First-principles data

According to HSEsol, TiFe2BaO6 [#146] (+2% uniaxial strain along [0001]) has a theoretical minimum direct energy gap of 2.942 eV and a largest on-site spin moment of 4.113 μB.